Calculated properties

- GaF$_{3}$ bulk (space group R-3c), etch reaction GaF3(s) + 2 H(Me2amd)(g) → GaF(Me2amd)2(g) + 2 HF(g) (Me2amd = N,N'-dimethylacetamidinate): r2SCAN+rVV10 net reaction energy per atom removed 2.45 eV
- Ir-for-Cu substitution in amorphous Cu$_{50}$Zr$_{50}$, mean across local environments, one per site: r2SCAN (remark: this method missed its lab check; a learned potential made the glass; sites were chosen for an easy hop of the host's atom) excess activation energy of vacancy-mediated hopping over Cu's own (hop barrier difference less vacancy binding) 0.06 eV